{"compound": "substrate-free (0001) slab of 4 cation planes cut from hexagonal La2O3 (space group P-3m1)", "system": "Miller indices referred to a 3.9 × 3.9 × 6.1 Å cell, 2×2 surface cell, 1 NH3 adsorbed per 53 Å² cell on each surface", "method": "r²SCAN on r²SCAN+rVV10 geometries", "remark": "not checked against measurements", "surface energy per unit area (mean of both faces, relative to the crystal and free NH3 at 0 K) [J m-2]": 0.63, "energy relative to bulk hexagonal (P-3m1) phase and free NH3 at 0 K [meV per cation]": 263.3, "reaction energy per NH3 taken up by the bare film (negative if exothermic) [eV]": -0.533}
{"compound": "a free-standing (111) film of 5 cation layers cut from non-polar orthorhombic (Pbcn) Hf0.5Zr0.5O2", "system": "indexed on a 4.9 × 5.7 × 5.2 Å cell, Hf and Zr in alternate planes, at +1.5% biaxial strain, bare", "method": "PBEsol on r²SCAN+rVV10 geometries", "remark": "not checked against measurements; it may have no barrier to the lower form; only metastable", "surface energy per unit area (mean of both faces, relative to the equally strained crystal) [J m-2]": 1.29, "energy with respect to strain-free monoclinic bulk (P21/c) [meV per cation]": 564.4, "absolute value of the vacuum-level discontinuity across the film [eV]": 0.10}